First-principles data

compound  symmetry  system  functional  remark  result
Pt3Ni4Cu intermetallic  I4/mmm  pressurized to 5 GPa  rVV10  -  net magnetization 0.42 Bohr magnetons per atom
Pb4ZnS4Se  R3m  -  r2SCAN meta-GGA  -  me* 0.29 m_0
CaLa2RhO6 (calcium lanthanum rhodium oxide)  R-3  -2.25% (0001) biaxial strain, out-of-plane dimension fixed  PET-OMat-S (machine-learned potential)  -  energy relative to the unstrained structure 13.36 meV per atom; half-trace of the in-plane stress tensor (compression negative) -7.197 GPa
Cs2NiBi2  Cmcm  -  HSE06 hybrid DFT  -  volume 40.3 Å³ per atom
VTi5ZrN7  R3m  -  HSE12  -  computed Eg 0.00 eV
ordered BaS0.2Se0.8  Immm  -  DFT (PBEsol)  doubtful  me* 0.41 m_0
MgZrNi4 intermetallic  F-43m  -  HSEsol  -  volume 12.7 Å³ per atom
Zr2MnRh intermetallic  Immm  -  MACE-MPA-0 (machine-learned potential)  -  Hill shear modulus 49.40 GPa; E_Hill 131.2 GPa; frequency of the highest optical mode at Γ in the computed cell 213.2 cm⁻¹; total energy with respect to the P4/mmm configuration with 33% unlike-atom pairs 32.33 meV per atom; νH 0.328; aggregate compressional wave velocity VP 4.853 km s⁻¹
ordered ScGa2Al0.5In0.5O6  C2  under uniaxial strain of +1% in the [100] direction  r2SCAN meta-GGA  -  maximum distance from Ga to its first-shell neighbors 1.896 Å; mean lateral strain ε_lat -0.302 %
Ni6In2Sn4BiSb  P1  -  PET-OMat-S (machine-learned potential)  -  volume 18.6 Å³ per atom
CuCrTe2  R-3m  at 4 GPa  PBEsol+DMFT  -  computed Eg 0.00 eV
Co2GaGe (cobalt gallium germanide)  Fm-3m  -  DFT (PBEsol)  -  computed Eg 0.00 eV